Computed values

Calculations on free holes in PtSnSe4 (P2/m) with HSE06+SOC yield a thermoelectric power at 900 K and a carrier density of 1e+18 cm⁻³ of 295 μV/K, a thermoelectric power at 900 K and a carrier density of 1e+19 cm⁻³ of 381 μV/K, a thermoelectric power at 900 K and a carrier density of 1e+20 cm⁻³ of 203 μV/K and a thermoelectric power at 900 K and a carrier density of 1e+21 cm⁻³ of 70 μV/K.
Calculations on electrons in the conduction band of SrCa3Sn4O12 (Pm) with HSE06+SOC yield a thermoelectric power at 900 K and a carrier density of 1e+18 cm⁻³ of -513 μV/K, a thermoelectric power at 900 K and a carrier density of 1e+19 cm⁻³ of -317 μV/K and a thermoelectric power at 900 K and a carrier density of 1e+20 cm⁻³ of -139 μV/K.
Calculations on electrons in the conduction band of YB4 (P4/mbm) with HSE06+SOC yield a thermoelectric power at 900 K and a carrier density of 1e+18 cm⁻³ of 3 μV/K, a thermoelectric power at 900 K and a carrier density of 1e+19 cm⁻³ of 3 μV/K, a thermoelectric power at 900 K and a carrier density of 1e+20 cm⁻³ of 2 μV/K and a thermoelectric power at 900 K and a carrier density of 1e+21 cm⁻³ of -8 μV/K.
With HSE06, we obtain for free holes in TbCu4In (F-43m) a thermoelectric power at 900 K and a carrier density of 1e+18 cm⁻³ of 25 μV/K, a thermoelectric power at 900 K and a carrier density of 1e+19 cm⁻³ of 30 μV/K, a thermoelectric power at 900 K and a carrier density of 1e+20 cm⁻³ of 82 μV/K and a thermoelectric power at 900 K and a carrier density of 1e+21 cm⁻³ of 168 μV/K.
With HSE06+SOC, we obtain for electrons in the conduction band of Li2Ta4O11 (R-3c) a thermoelectric power at 900 K and a carrier density of 1e+18 cm⁻³ of -740 μV/K, a thermoelectric power at 900 K and a carrier density of 1e+19 cm⁻³ of -541 μV/K, a thermoelectric power at 900 K and a carrier density of 1e+20 cm⁻³ of -343 μV/K and a thermoelectric power at 900 K and a carrier density of 1e+21 cm⁻³ of -144 μV/K.
Calculations on free holes in 2H-CuGaO2 (P6_3/mmc) with HSE06+SOC yield a thermoelectric power at 900 K and a carrier density of 1e+18 cm⁻³ of 888 μV/K, a thermoelectric power at 900 K and a carrier density of 1e+19 cm⁻³ of 690 μV/K, a thermoelectric power at 900 K and a carrier density of 1e+20 cm⁻³ of 491 μV/K and a thermoelectric power at 900 K and a carrier density of 1e+21 cm⁻³ of 290 μV/K.
Calculations on free holes in Li16Ta2ON8 (R-3) with r2SCAN+SOC yield a thermoelectric power at 900 K and a carrier density of 1e+18 cm⁻³ of 861 μV/K, a thermoelectric power at 900 K and a carrier density of 1e+19 cm⁻³ of 662 μV/K, a thermoelectric power at 900 K and a carrier density of 1e+20 cm⁻³ of 464 μV/K and a thermoelectric power at 900 K and a carrier density of 1e+21 cm⁻³ of 266 μV/K.
With r2SCAN+SOC, we obtain for electrons in the conduction band of Na2S·5H2O (Cmcm) a thermoelectric power at 900 K and a carrier density of 1e+18 cm⁻³ of -528 μV/K, a thermoelectric power at 900 K and a carrier density of 1e+19 cm⁻³ of -332 μV/K and a thermoelectric power at 900 K and a carrier density of 1e+20 cm⁻³ of -151 μV/K.
Calculations on free holes in ordered ZnSe0.5S0.5 (P3m1) with r2SCAN+SOC yield a thermoelectric power at 900 K and a carrier density of 1e+18 cm⁻³ of 656 μV/K, a thermoelectric power at 900 K and a carrier density of 1e+19 cm⁻³ of 459 μV/K, a thermoelectric power at 900 K and a carrier density of 1e+20 cm⁻³ of 272 μV/K and a thermoelectric power at 900 K and a carrier density of 1e+21 cm⁻³ of 123 μV/K.
Calculations on electrons in the conduction band of scheelite-type LaAsO4 with r2SCAN+SOC yield a thermoelectric power at 900 K and a carrier density of 1e+18 cm⁻³ of -791 μV/K, a thermoelectric power at 900 K and a carrier density of 1e+19 cm⁻³ of -593 μV/K, a thermoelectric power at 900 K and a carrier density of 1e+20 cm⁻³ of -395 μV/K and a thermoelectric power at 900 K and a carrier density of 1e+21 cm⁻³ of -200 μV/K.
Calculations on holes in Ag2BiScSe4 (P2/m) with r2SCAN+SOC (remark: The undoped crystal's own electrons and holes change the coefficient by 10 μV/K or more up to 10¹⁸ per cm³ at 600 K and up to 10¹⁹ at 900 K, and the second set's often at heavier doping and lower temperature too. Those values hang on the gap, and on giving electrons and holes the same relaxation time. r2SCAN usually makes a gap too narrow. HSE06 gives these bands a gap of 0.70 eV) yield a thermoelectric power at 900 K and a carrier density of 1e+18 cm⁻³ of 119 μV/K, a thermoelectric power at 900 K and a carrier density of 1e+19 cm⁻³ of 329 μV/K, a thermoelectric power at 900 K and a carrier density of 1e+20 cm⁻³ of 224 μV/K and a thermoelectric power at 900 K and a carrier density of 1e+21 cm⁻³ of 100 μV/K.
With r2SCAN+SOC, we obtain for electrons in the conduction band of TlIO3 (R3m) a thermoelectric power at 900 K and a carrier density of 1e+18 cm⁻³ of -562 μV/K, a thermoelectric power at 900 K and a carrier density of 1e+19 cm⁻³ of -366 μV/K, a thermoelectric power at 900 K and a carrier density of 1e+20 cm⁻³ of -183 μV/K and a thermoelectric power at 900 K and a carrier density of 1e+21 cm⁻³ of -81 μV/K.